When K$_3$ReCl$_2$F$_6$ [C2/m] is calculated with DFT-r2SCAN, the electron effective mass for density of states calculations is 26 m₀, the conduction-band effective DOS at 300 K is 3.3e+21 per cm³, the energy separation to the next conduction band of the same spin is 4.33 eV, the E$_{CBM}$(opposite spin) − E$_{CBM}$ is 0.83 eV, the effective mass (holes) is 31 m₀ and the hole density-of-states effective mass is 14 m₀.